Calculated properties

## Cd₃SbBr₃ in Pm3̄m, no. 221
DFT (PBEsol) results
bulk elastic modulus: 47 GPa

## V₂MoAl in Ama2, no. 40
PET-OMAD-S (machine-learned potential) results
bulk elastic modulus: 176 GPa

## TaNbRh₆Co₆Al₂ in Imm2, no. 44
DFT (PBEsol) results
bulk elastic modulus: 252 GPa

## Mg₂Ga₂AlVS₆Se₂ in Cm, no. 8
MACE-MPA-0 (machine-learned potential) results
bulk elastic modulus: 36 GPa